Simulation summary

Formula  Space group  Case  Method  Remark  Result
AuCu3-type Ga3Lu  -  uniaxial strain ε = +1.5% along [111]  BLYP  without LO-TO splitting  top optical phonon 143 cm-1
LaNaO6Ti2  Fm-3m  -  MACE-MPA-0 (machine-learned potential)  -  bulk modulus 190 GPa
HfSi4Ti2Zr  Pmmm  pressure: 12 GPa  r2SCAN meta-GGA  -  calculated band gap 0.00 eV
Ge5N8Si  Pm  uniaxial strain ε = +1.5% along [010]  BLYP+D3  -  calculated smallest direct gap 2.174 eV
Ba2MoO6Zr  Fm-3m  -  r2SCAN meta-GGA  doubtful  largest spin moment on one atom 1.003 μB
HfO4Zr  Cmmm  uniaxial strain ε = +1% along [100]  PET-MAD-S 1.6 (machine-learned potential)  -  energy relative to the unstrained cell 1.499 meV/atom; uniaxial stress, positive in tension 3.774 GPa
hexagonal close-packed Al  -  -0.8% isotropic strain within the (0001) plane  DFT (PBE)  -  lowest optical phonon at the zone centre (negative if imaginary) 142.2 cm⁻¹
AlAsGaN  R3m  -  DFT (PBEsol)  -  volume 17.9 Å³/atom